Simulation summary

[GGA-PBEsol] Sc3Au2Al2Zn2 (Cm): volume per atom = 18 Å³/atom
[PET-OMat-S+D3(BJ) (machine-learned potential)] In6TeSe2S3 (P3m1), -1% [11-20] uniaxial strain: volume per atom = 29 Å³/atom